## Hf<sub>3</sub>Ni<sub>2</sub>Ru [P4/mmm]
r²SCAN results
energy of formation: -0.53 eV per atom

## Cl<sub>4</sub>I<sub>2</sub>TeTl<sub>2</sub> [I4/m]
r2SCAN+rVV10 results
energy of formation: -0.82 eV per atom